With rev-vdW-DF2//r2SCAN+rVV10, we obtain for dichlorobis(cyclopentadienyl)hafnium adsorbed on NH2/NH-terminated amorphous Si3N4 (4.3 NH2/nm², 4.3 NH/nm²) (1.16 nm² supercell) (remark: not checked against measurements; one patch of a glass that a learned potential made; the reference surface relaxed to a lower form; the slab has a lower form) a molecular adsorption energy (negative if bound) of -0.85 eV.

With rev-vdW-DF2//r2SCAN+rVV10, we obtain for bis(acetylacetonato)dicarbonylruthenium adsorbed on a full inhibitor layer of bis(dimethylamino)dimethylsilane (bound by SiMe2(NMe2)2 + H* → SiC4H12N* + C2H7N; 2.1 per nm²) on amorphous SiO2 with 4.1 OH per nm² (1.45 nm² cell) (remark: not checked against measurements; one patch of a glass that a learned potential made; the slab has a lower form) a molecular adsorption energy (negative if bound) of -0.74 eV.

Calculations on tetrakis(tert-butoxo)hafnium adsorbed on a full inhibitor layer of acetic acid (bound by AcOH → C2H3O2* + ½ H2; 7.6 per nm²), less one molecule per cell, on Ru (0001), bare (1.57 nm² supercell) with optB88-vdW//r2SCAN+rVV10 (remark: not checked against measurements) yield a molecular adsorption energy (negative if bound) of -1.01 eV.

Calculations on butanethiol adsorbed on O-covered TiN(111) (1 ML O in the sites the next N layer would occupy), 1/3 of the O carrying H (0.93 nm² supercell) with r2SCAN+rVV10 (remark: not checked against measurements) yield a molecular adsorption energy (negative if bound) of -0.87 eV.

Calculations on Mo(CO)6 adsorbed on a full inhibitor layer of iodoethane (bound by EtI + H* → C2H5* + HI; 4.5 per nm²), less one molecule per cell, on amorphous Al2O3 with 7.2 OH per nm² (1.11 nm² cell) with optB88-vdW//r2SCAN+rVV10 (remark: not checked against measurements; one patch of a glass that a learned potential made; the slab has a lower form) yield a molecular adsorption energy (negative if bound) of -0.75 eV.

With rev-vdW-DF2//r2SCAN+rVV10, we obtain for dichlorobis(cyclopentadienyl)hafnium adsorbed on a full inhibitor layer of butanethiol (bound by BuSH → C4H9* + S* + ½ H2; 2.7 per nm²) on bare W(110) (1.48 nm² cell) (remark: not checked against measurements) a molecular adsorption energy (negative if bound) of -0.78 eV.

With HSE06-D3(BJ)//r2SCAN+rVV10, we obtain for tetrakis(ethylmethylamido)hafnium adsorbed on a full inhibitor layer of butanethiol (bound by BuSH + OH* → C4H9S* + H2O; 3.3 per nm²), less one molecule per cell, on non-crystalline HfO2 with 6.7 surface OH groups per square nanometer (1.19 nm² supercell) (remark: not checked against measurements; one patch of a glass that a learned potential made) a molecular adsorption energy (negative if bound) of -1.24 eV.